Calculated properties

With r²SCAN+rVV10, we obtain for the band of the Si-O stretch of OH bonded to Si (mixed with the motion of the slab's own bonds; bend of OH bonded to Si; the lower in wavenumber of 2 such; 2 modes per cell) at the reacting site after the step Mg-O-H* + HfCl4 → Mg-O-HfCl3* + HCl (earlier: MgCp2 binds at O-H and loses Cp as CpH, then H2O replaces the grafted group's Cp with OH, releasing CpH) on α-cristobalite SiO2(101) surface with 4.9 single silanol groups per nm² (1.6 nm² supercell) (remark: the product may have lower forms) a mean internuclear distance r of the bonds taking part in the stretch of 1.629 angstrom, an interatomic force constant along the bond axis, from the Cartesian Hessian of 26.5 eV/Å² and a weight of the assigned motion in the band of 51 %.